* Cu deposited on Cu(111) by thermal ALD, precursor Cu(hfac)(cod), co-reactant N2O, doses: 10 Pa for 2 s then 100 Pa for 10 s, with 5 s purges, cod: 1,5-cyclooctadiene, hfac: hexafluoroacetylacetonate: a mean-field microkinetic model on rev-vdW-DF2 (worse than guessing on published processes) (remark: this model missed its lab check; the precursor already loosens a ligand as it lands; the model has no sink for the precursor's carbon, so any that stays limits growth; saturation is unsure, as dense layers rebuild the surface; no growth of Cu, with solid CuO favoured; that may be false, as this functional puts deposition too far uphill) net Cu growth per cycle (300 °C) 0.00 atoms/nm²